Co(CO)3(NO)/β-Si3N4(0001) adsorption system with site densities of 6.0 per nm² for NH2 and 6.0 per nm² for NH, non-dissociative adsorption, θ = 0.67 nm⁻² by RPBE-D3//r2SCAN+rVV10 (remark: not checked against measurements) => adsorption energy (negative if bound) -0.40 eV
NH3 adsorbed on bare anatase TiO2(001), coverage 0.78 per nm², intact by RPBE-D3//r2SCAN+rVV10 (remark: the real surface's reconstruction is left out; a bond of the surface opens) => adsorption energy (negative if bound) -1.59 eV
Ir(acac)(CO)2 adsorbed on Ir(111) precovered with 3.7 NH per nm², 1.61 nm² cell, acac: acetylacetonate by r2SCAN+rVV10//rev-vdW-DF2 (remark: the same calculation in rev-vdW-DF2 missed its lab check on clean surfaces; the layer rearranges into a higher form than its reference, and a lower one may exist; the search may have missed a lower arrangement of the layer) => adsorption energy E_ads (negative = bound) -3.10 eV, change in adsorption energy relative to the clean surface (positive = weaker binding) 0.46 eV
adsorbed VOCl3 on hydroxylated alpha-Al2O3(0001), 15.3 bridging OH/nm², non-dissociative adsorption, θ = 0.73 nm⁻² by HSE06-D3//r2SCAN+rVV10 (remark: not checked against measurements) => adsorption energy (negative if bound) -0.62 eV
BuPO3H2 adsorbed on Si(100)-(2×1), with one H on each dimer atom, non-dissociative adsorption, θ = 0.42 nm⁻² by HSE06-D3//r2SCAN+rVV10 (remark: not checked against measurements) => adsorption energy (negative if bound) -0.80 eV
tmeda adsorbed on Si-terminated CoSi2(111) precovered with 16.1 Si per nm², 1.12 nm² cell, tmeda: tetramethylethylenediamine by r2SCAN+rVV10//rev-vdW-DF2 (remark: the same calculation in rev-vdW-DF2 missed its lab check on clean surfaces) => adsorption energy E_ads (negative = bound) -1.49 eV, change in adsorption energy relative to the clean surface (positive = weaker binding) 0.39 eV
ZnEt2 adsorbed on bare TiN(100), coverage 0.56 per nm², intact by rev-vdW-DF2 (remark: the same calculation in r2SCAN+rVV10 missed its lab check) => adsorption energy (negative if bound) -0.93 eV
HCl adsorbed on amorphous SiO2 with 4.1 Si-CH3 per nm², coverage 0.69 per nm², intact by RPBE-D3//r2SCAN+rVV10 (remark: not checked against measurements; one small patch, and a learned potential made the glass) => adsorption energy (negative if bound) -0.37 eV
Si3H8 adspecies on the Si termination of NbSi2(10-12) by rev-vdW-DF2 (remark: this method missed its lab check; some starts fell apart, so it may be short-lived) => adsorption energy E_ads (negative = bound) -1.53 eV, energy of formation from SiH4(g) and H2(g) -1.37 eV
SiH4 on the Si0.5Ge0.5(100) surface bearing OH on Si and H on Ge of every dimer in the alternate-side configuration, non-dissociative adsorption, θ = 0.82 nm⁻² by r2SCAN+rVV10 (remark: not checked against measurements; one random arrangement of the alloy) => adsorption energy (negative if bound) -0.29 eV
atomic O adsorbed on bare 4H-SiC(11-20), 0.93/nm² coverage by RPBE-D3//r2SCAN+rVV10 (remark: the same calculation in r2SCAN+rVV10 missed its lab check; a bond of the surface opens) => adsorption energy (negative if bound) -5.45 eV, E(adsorbate/surface) − E(surface) − ½E(O2) -2.55 eV
trimethylaluminium on clean Cu(110), non-dissociative adsorption, θ = 0.93 nm⁻² by rev-vdW-DF2 (remark: the same calculation in r2SCAN+rVV10 missed its lab check; counts from the monomer, though the vapour can be largely dimers) => adsorption energy (negative if bound) -1.37 eV
SiCl4 adsorption on chlorinated monoclinic HfO2(-111) bearing 2.3 μ1-Cl and 6.9 μ2-Cl per nm², non-dissociative adsorption, θ = 0.76 nm⁻² by ωB97M-V//r2SCAN+rVV10 (remark: not checked against measurements) => adsorption energy (negative if bound) -0.43 eV
CH2CHOH adsorbed on the Co (0001) facet by rev-vdW-DF2 (remark: this method missed its lab check) => adsorption energy E_ads (negative = bound) -1.11 eV, formation energy relative to CH4(g), H2O(g) and H2(g) 1.84 eV
CO(ads) on I-precovered Ru(0001) with an I areal density of 4.9 × 10^14 cm⁻², supercell area of 1.02 nm² by r2SCAN+rVV10//rev-vdW-DF2 (remark: the same calculation in rev-vdW-DF2 missed its lab check on clean surfaces) => adsorption energy E_ads (negative = bound) -2.20 eV, change in adsorption energy relative to the clean surface (positive = weaker binding) 0.02 eV
atomic F adsorbed on θ-TaN(0001), with a full layer of NH in the places of the next N, coverage 1.12 per nm² by RPBE (remark: not checked against measurements; an idealized termination; at best metastable, as a reacted form is lower in r2SCAN+rVV10; a bond of the surface opens) => adsorption energy (negative if bound) -3.38 eV, E(adsorbate/surface) − E(surface) − ½E(F2) -2.39 eV
CH3 adsorbed on a free monolayer of MoS2, coverage 0.72 per nm², intact by rev-vdW-DF2//r2SCAN+rVV10 (remark: not checked against measurements; the gap nearly closes, so it's sensitive to the cell and method) => adsorption energy (negative if bound) -0.33 eV
Ti(OMe)4 adsorbed on bare Rh(111), non-dissociative adsorption, θ = 1.01 nm⁻² by r2SCAN+rVV10 (remark: this method missed its lab check; counts from the monomer, though the vapour can be largely dimers) => adsorption energy (negative if bound) -2.54 eV
CH2NH adsorbed on Si-terminated TaSi2(10-12) by optB88-vdW//rev-vdW-DF2 (remark: the same calculation in rev-vdW-DF2 missed its lab check; the surface itself rearranges) => adsorption energy E_ads (negative = bound) -2.07 eV, formation energy relative to CH4(g), NH3(g) and H2(g) 0.28 eV
BH3(ads) on Cl-precovered Mo(110) with an Cl areal density of 5.3 × 10^14 cm⁻², supercell area of 1.12 nm² by optB88-vdW//rev-vdW-DF2 (remark: the same calculation in rev-vdW-DF2 missed its lab check on clean surfaces) => adsorption energy E_ads (negative = bound) -2.22 eV, change in adsorption energy relative to the clean surface (positive = weaker binding) 0.59 eV
TiCl4/wz-ZnO(10-10) (clean), non-dissociative adsorption, θ = 0.75 nm⁻² by RPA+rSE@PBEsol//r2SCAN+rVV10 (remark: not checked against measurements; at best metastable, as a reacted form is lower in r2SCAN+rVV10) => adsorption energy (negative if bound) -3.63 eV
SiH3Cl adspecies on the Si termination of NiSi2(111) by rev-vdW-DF2 (remark: this method missed its lab check) => adsorption energy E_ads (negative = bound) -0.29 eV, formation energy relative to SiH4(g), HCl(g) and H2(g) -1.05 eV
AlH(CH3)2 adsorbed on Al-terminated RuAl(100) precovered with 16.7 O per nm², supercell area of 1.07 nm² by r2SCAN+rVV10//rev-vdW-DF2 (remark: the same calculation in rev-vdW-DF2 missed its lab check on clean surfaces; the surface itself rearranges; an adsorbed state may be short-lived; it may split as it lands; the layer has a lower arrangement that the search missed) => adsorption energy E_ads (negative = bound) -2.31 eV, change in adsorption energy relative to the clean surface (positive = weaker binding) -0.07 eV
octafluorocyclobutane adsorbed on Ge(100)-(2×1), with one Cl on each dimer atom, non-dissociative adsorption, θ = 0.78 nm⁻² by ωB97M-V//r2SCAN+rVV10 (remark: not checked against measurements) => adsorption energy (negative if bound) -0.25 eV